DFT results

Nb₄O₅ [P4₂/nmc] by r²SCAN => calculated density 7.02 g/cc, E_compound − E_competing phases 14 meV per atom, cohesive energy (E_coh) 6.85 eV atom⁻¹